When the gas-phase dissociation ZnMe(NHMe) → ZnMe + NHMe is calculated with CCSD(T)//ωB97X-D3(BJ) (remark: not checked against measurements), the bond dissociation energy at 0 K is 3.42 eV.
We ran RPBE on one carbon atom captured by a single vacancy in Fe in #229 (FM order, 5 Fe around C, vacancy creation included, C from CH4 decomposition with H2 evolution) (remark: not checked against measurements) and found that its dissolution energy neglecting zero-point vibrations is 3.50 eV and its solution energy E_sol including zero-point energy is 2.94 eV.
We ran HSE06 on r²SCAN geometries on an In atom (bonded to 5 O at 2.08 to 2.21 Å) in a-InZnO (In:Zn = 2:1) (defect-free, melt-quenched sample 2) (remark: such values missed their lab check, which had only other elements; a learned potential made the glass) and found that its C_Q (e²qQ/h) of ¹¹⁵In is 226 MHz.
We ran HSE06 on r²SCAN geometries on InGaZnO4 (R3m) with W on 25% of the Ga sites (3.1×10²¹ cm⁻³) (crystal with Ga and Zn in separate layers, periodic array of neutral dopants, at the undoped r2SCAN lattice, site symmetry m, no spin-orbit coupling) (remark: this method missed its lab check; another form is close in energy, and other methods may prefer it; dopant states pin the Fermi level, so the carrier count is an estimate) and found that its computed doping-induced band gap change between the host-like band edges is -0.173 eV.
We ran RPBE//rev-vdW-DF2 on the reaction Ta(Cp)* + H* → Ta* + CpH* on Si-terminated TaSi2(10-12) (remark: the saddle is only one stage's, and another may be higher; DFT didn't follow the whole path) and found that its E_a relative to separately adsorbed reactants is 4.03 eV.
We ran optB88-vdW//rev-vdW-DF2 on Ru(10-15) with adsorbed cyclo-C(CH2CH3)CH2CH2CHCHCH (remark: the same calculation in rev-vdW-DF2 missed its lab check) and found that its chemisorption or physisorption energy (negative if bound) is -3.09 eV and its formation energy ΔE_f with respect to gaseous CH4 and H2 is 4.49 eV.
When a surface N atom (bonded to 3 Si, and to Hf of the adsorbate; 1.5 Å below the adsorbate-free surface's top heavy atom) beside intact adsorbed HfBr4 on NH2/NH-terminated a-Si3N4 (4.3 NH2 nm⁻², 4.3 NH nm⁻²) (adsorbed at an areal density of 0.86/nm²) is calculated with r²SCAN ΔSCF on r²SCAN+rVV10 geometries (remark: its lab check passed, but had no case like this; one small patch, and a learned potential made the glass; the surface is metastable, as it has a lower form; at best metastable, as a reacted form is lower), the N 1s binding energy (referenced to the vacuum level of the adsorbate-free surface, calibrated to one measured line) is 402.03 eV, the XPS chemical shift of N 1s from the substrate component is 1.01 eV, the initial-state contribution to the N 1s core-level shift relative to the substrate peak is 1.41 eV and the final-state (screening) contribution to the N 1s binding energy shift from the substrate line is -0.40 eV.
When a H–Zn defect pair (H_i–Zn_Ga) in monoclinic Ga2O3 (charge 0, on the Ga site with 4 O at 1.84 to 1.87 Å, atom: Zn with 4 O at 1.87 to 2.05 Å, part of the defect) is calculated with PBEsol ΔSCF on r²SCAN geometries (remark: such values missed their lab check, which had only other elements), the Zn 2p BE shift referenced to the zinc-on-gallium defect with charge -1 is 0.83 eV.
We ran ωB97X-D3(BJ) on gaseous MoF5(NHMe)⁺ (doublet, cation of: pentafluoro(methylamido)molybdenum) (remark: the ion is at best metastable) and found that its maximum bond angle θ(F-Mo-N) is 180 degrees.
We ran PBE0-D3(BJ)//ωB97X-D3(BJ) on TiF4 + HI → TiF3I + HF (gas-phase protonolysis) (remark: the same calculation in ωB97M-V missed its lab check on activation energies) and found that its enthalpy of the singlet transition state relative to the separated reactants at 298 K is 56.1 kJ/mol.
When gaseous NCO (name: the neutral radical of the isocyanato ligand) is calculated with ωB97M-V//ωB97X-D3(BJ), the adiabatic ionization energy is 11.67 eV and the AEA is 3.48 eV.
When the second transition state in the aqueous oxidation of the Ge-Si bond of GeH2(OH)-SiH3 (a cluster model of SiGe) by peracetic acid (3 further explicit waters, etchant at 1 mol/L, multistep oxidation; at this point: Ge-O forms, Ge-Si breaks, O-O breaks and 2 H transfers) is calculated with ωB97M-V/SMD//B3LYP-D4, the Ge-Si WBO (bond to leaving group) is 0.71, the IAO atomic charge at the Ge centre is 0.52 e, the intrinsic atomic orbital (IAO) charge of the departing silicon is 0.71 e and the Wiberg bond order (WBO) of the forming germanium–oxygen bond is 0.16.
We ran ωB97M-V//ωB97X-D3(BJ) on the gas-phase dissociative ionization e⁻ + ScCl2(NEtMe) → ScCl(NEtMe)⁺ + Cl + 2 e⁻ (remark: not checked against measurements) and found that its 0 K thermochemical limit for the reaction is 11.08 eV.
When the 180° domain wall on the (10-10) plane in wurtzite BN (IDB* zigzag inversion domain boundary, -2% biaxial strain perpendicular to the c axis) is calculated with HSE06 on r²SCAN+rVV10 geometries (remark: not checked against measurements; the path didn't fully converge), the energy barrier for domain-wall motion by one step, per unit area is 1771.5 mJ/m².
When the aqueous cleavage of the Si-O bond of Si(OH)3-OH by HF2⁻ (3 further explicit waters, etchant at 1 mol/L, associative path) is calculated with PBE0-D3(BJ)/SMD//B3LYP-D4 (remark: this method missed its lab check), the Gibbs free energy of association of the separated reactants into the reactant complex at 25 °C is 2.7 kJ/mol, the Gibbs energy of activation for TS1 measured from the separated reactants (Si-F formation and H transfer, 25 °C) is 52.2 kJ/mol, the ΔG for forming the first intermediate, an adduct, from the separate reactants at 25 °C is 30.0 kJ/mol, the free energy of the second transition state (2 hydrogen transfers) with respect to the isolated reactants at 25 °C is 36.0 kJ/mol, the free energy of intermediate 2 (an adduct) with respect to the isolated reactants at 25 °C is 28.6 kJ/mol and the ΔG(separated reactants → Si-O cleavage TS3) at 25 °C is 33.6 kJ/mol.
We ran PBE0-D3(BJ)/SMD//B3LYP-D4 on H3PO4-assisted hydrolysis of the Si–N bond in the silicon nitride cluster model SiF3-NHSiH3 in aqueous solution (1 M etchant, 3 more waters treated explicitly, associative channel) (remark: this method missed its lab check; the change with temperature is unreliable; ωB97M-V's Si-N barriers are far below those from measured etch rates) and found that its log10 of the reaction rate per bond in 1/s from the Eyring equation at 80 °C with 1 M etchant is 6.9 and its log10 of the reaction rate per bond in 1/s from the Eyring equation at 160 °C with 1 M etchant is 6.0.
We ran r²SCAN+rVV10 on Ga/Sb co-substituted rutile TiO2 (1 Ga and 1 Sb per 8 f.u., each replacing one Ti) (energetically preferred among the configurations studied, free of stress, space group No. 44 (Imm2), a ≤ b (ideal rutile host axes)) (remark: not checked against measurements) and found that its unit cell parameter a is 4.594 Å, its unit-cell edge length b is 4.594 Å, its unit-cell dimension c is 2.975 Å, its volume per f.u. is 31.40 Å³ and its max(abs(α − 90°), abs(β − 90°), abs(γ − 90°)) is 0.2 degrees.
When an O atom (bonded to 1 In, 1 Ga and 1 Zn at 1.81 to 2.08 Å) in melt-quenched amorphous InGaZnO4 (quench rate 270 K/ps) (defect-free, melt-quenched sample 6) is calculated with r²SCAN with semicore states (remark: such values missed their lab check; a learned potential made the glass), the ¹⁷O QCC (C_Q) is 4.95 MHz.
We ran ωB97M-V/SMD//B3LYP-D4 on F⁻ attack on a Ge(SiH3)(OH)2-SiH3 cluster representing SiGe with Ge–Si bond rupture in aqueous medium (no further explicit waters, etchant at 1 mol/L, associative path) (remark: this method missed its lab check; with so few waters the separated reactants lie too high, so the etchant seems too reactive; ωB97M-V's barriers for Ge and SiGe are far above those from measured etch rates) and found that its ΔG‡ at 25 °C (maximum rise in G from the reactants or any prior minimum) is 82.6 kJ/mol, its log10 of the reaction rate per bond in 1/s from the Eyring equation at 25 °C with 1 M etchant is -1.7 and its log10 k_Eyring (second order, per bond, k in L mol⁻¹ s⁻¹, dilute limit, 25 °C) is 4.0.
We ran r²SCAN ΔSCF on r²SCAN+rVV10 geometries on a surface Co atom (bonded to 9 Co, and to P of the adsorbate; 0.1 Å above the adsorbate-free surface's top heavy atom) beside reacted PH3 (split into PH2 (on Co) and H (on Co)) on bare Co(0001) (coverage 1.19 per nm²) (remark: its lab check passed, but had no case like this; other products may be lower; about the mean of a spin-split line) and found that its XPS chemical shift of Co 2p3/2 from the substrate component is -0.04 eV, its initial-state contribution to the Co 2p3/2 core-level shift relative to the substrate peak is -0.12 eV and its final-state (screening) contribution to the Co 2p3/2 binding energy shift from the substrate line is 0.08 eV.
When a C atom (bonded to 3 H and Al, and to Hf of the surface) of intact adsorbed AlMe2(OiPr) on hydroxylated monoclinic HfO2(-111) surface (2.3 terminal OH/nm², 2.3 bridging OH/nm²) (adsorbed at an areal density of 0.76/nm²) is calculated with r²SCAN ΔSCF on r²SCAN+rVV10 geometries (remark: not checked against measurements), the chemical shift of the carbon 1s binding energy relative to carbon bound to 3 H and Al in dimethylaluminium isopropoxide vapour is -1.50 eV, the initial-state part of the C 1s shift (relative to C bonded to 3 H and Al in gaseous AlMe2(OiPr)) is -0.01 eV and the final-state (screening) part of the C 1s shift (relative to C bonded to 3 H and Al in gaseous AlMe2(OiPr)) is -1.49 eV.
We ran r²SCAN on r²SCAN+rVV10 geometries on a surface Ir atom (bonded to 9 Ir, and to C and Co of the adsorbate; 0.2 Å above the adsorbate-free surface's top heavy atom; one of 2 alike) beside the adsorbed product of the step CoCp(CO)2 → Co(C5H5)(CO)* + CO* on clean Ir(111) (adsorbed at an areal density of 0.98/nm²) (remark: the product may have lower forms) and found that its ground-state partial charge on Ir from Bader analysis is -0.01 e, its q_Bader(Ir) with the core hole (hole charge included) is -0.16 e and its difference between the highest and lowest initial-state Ir 4f7/2 shifts of like atoms is 0.31 eV.
We ran LAK on r²SCAN geometries on an O atom (bonded to 3 Ga; 3.21 Å from the defect) at interstitial H (charge -1; as a hydroxyl; nearest metals Ga at 2.5 Å, In at 2.6 Å, Ga at 2.6 Å, In at 2.8 Å and Ga at 2.9 Å) in a-InGaO (In:Ga = 1:2) (remark: such values missed their lab check; a learned potential made the glass; metals trap two of the electrons, and in HSE06 such forms are almost never as stable as charge +1; includes a lasting rearrangement of the glass) and found that its ¹⁷O QCC (C_Q) is 3.35 MHz.
When an O atom (neighbours Zn at 1.88 Å (which has 4 O), Zn at 1.99 Å (4 O), Zn at 2.03 Å (4 O), Zn at 2.09 Å (4 O); 3.8 Å from the defect) at an O vacancy (charge 0; the missing O was bonded to 2 Ga and 2 Zn; nearest metals Ga at 1.4 Å, Ga at 1.6 Å, Zn at 2.1 Å, Zn at 2.5 Å and Zn at 3.3 Å) in amorphous In-Ga-Zn oxide (In:Ga:Zn = 1:3:6) is calculated with r²SCAN with half a core hole (remark: such values missed their lab check; a learned potential made the glass), the defect-induced shift of the same atom's O K-edge onset is 0.04 eV and the ΔE_centroid (O K-edge XAS, relative to the same atom without the defect) is 0.15 eV.